Task: estimate the PBEsol result for Ge3 Si1 Ti1 V1 (C2).
Answer: electron-phonon resistivity at 300 K 17.8 μΩ cm

Task: estimate the r2SCAN result for Cu4 S6 Si1 Sn1 (Cm).
Answer: E_f -0.49 eV atom⁻¹

Task: estimate the MS-B86bl result for Bi1 Br1 Ca4 Cl1 P1 (P2/m) (remark: doubtful).
Answer: effective mass of electrons 0.55 m_e

Task: estimate the AM05 result for Co1 Fe1 Sn1 V1 (F-43m).
Answer: magnetic moment per atom 0.49 μB/atom

Task: estimate the PBEsol result for Hg3 Mg1 Se3 Te1 (Cm).
Answer: minimum optical phonon frequency ω_min at the Γ point (imaginary modes negative) 21.56 1/cm

Q: What does PBEsol give for Al2 C1 O1 (P-4m2)?
A: The E_f is -1.26 eV atom⁻¹.

Q: What does PBEsol give for K3RbCdAs2 (R3m) (remark: without LO-TO splitting)?
A: The ω_max(Γ) is 255 1/cm.

Q: What does PBEsol give for B2 AuMg (Pm-3m) (+2.25% biaxial strain in the (001) plane, other dimensions held) (remark: without LO-TO splitting)?
A: The ω_max(Γ) is 185 1/cm.

Task: estimate the r2SCAN result for Sc2 Te3 (C2/c) (at 4 GPa) (remark: without LO-TO splitting).
Answer: ω_max(Γ) 273 1/cm

Q: What does PBEsol give for Ca2 Cu1 Zn3 (R-3m)?
A: The volume per atom is 18.4 A^3/atom.

Task: estimate the HSE06 result for Cd2 Mg2 S1 Te3 (Cm).
Answer: computed bandgap energy 2.06 eV

Task: estimate the PBEsol+SOC result for FeCoSn4 (I422).
Answer: D(E) averaged from about 0.4 eV below to about 0.4 eV above E_F 0.778 states/eV per atom, largest on-site spin moment 1.851 μ_B and largest magnitude of the atomic orbital moment μ_L 0.079 μ_B